DFT-r2SCAN run on Ca2In4SiGe3 (space group Cm) finished: ΔEf = -0.3 eV per atom
HISS run on Sc2Se2Te (space group Immm) (remark: doubtful) finished: electron band mass = 0.54 m₀
GFN1-xTB (tight binding) run on ordered CoSn0.25Si1.75 (space group P-43m) finished: volume per atom = 14 Å^3/atom
DSH run on La3YIn4S12 (space group Pm) finished: calculated bandgap = 2.8 eV
DFT-PBEsol run on Zn2Si2As3P (space group C2) (remark: doubtful) finished: mean electronic dielectric constant ε∞ = 12.38, long-wavelength refractive index n∞ averaged over polarisation directions = 3.518
LAK run on Ga2PN (space group P4/mmm), +1.2% biaxial strain in the (001) plane finished: density of states within about 0.2 eV of the Fermi energy = 0.430 states/eV per atom, average band velocity magnitude at EF = 4.747 10⁵ m/s, ΔE vs. the undeformed cell = 3.194 meV atom⁻¹, average of the two in-plane principal stresses (tension taken as positive) = 2.900 GPa
DFT-PBEsol run on GaAl2N3 (space group I-4m2), +0.8% uniaxial strain along [100] finished: volume per atom = 11 Å^3/atom
DFT-HSE06 run on LiAuH2 (space group R-3m), -3% uniaxial strain along [11-20], other dimensions held finished: lowest optical phonon frequency at Γ (imaginary shown as negative) = 219.8 1/cm
DFT-r2SCAN run on TiZnSi (space group Cmcm) finished: density of states within about 0.2 eV of the Fermi energy = 0.584 states/eV per atom, direction-averaged Drude plasma frequency = 4.026 eV, ρ0λ averaged over transport directions = 13.85 10⁻¹⁶ Ω m²
PET-MAD-S 1.6 (machine-learned potential) run on Mo3P (space group Pm-3n) finished: lowest optical phonon frequency at Γ (imaginary shown as negative) = 60.14 1/cm
DFT-PBEsol run on SrTa2SO5 (space group Cm) (remark: doubtful) finished: harmonic mean of the directional hole effective masses = 4.035 m₀
DFT-r2SCAN run on InFeF6 (space group P-1), -1% uniaxial strain along [11-20] finished: highest Γ-point phonon frequency of the simulation cell = 610.3 1/cm, highest spin magnetic moment among all atomic sites = 4.189 μB